DFT results

LaTi2Co2 (space group I4/mmm, no. 139)
functional: r²SCAN
ω_p: 3.63 eV
root mean square (RMS) electron velocity on the Fermi surface: 3.27 ×10⁵ m/s
ρ_0 × λ: 12.9 ×10⁻¹⁶ Ω m²
ω_p,min: 2.90 eV
plasma frequency along the direction where it is highest: 3.94 eV
best-axis ρλ: 11.4 ×10⁻¹⁶ Ω m²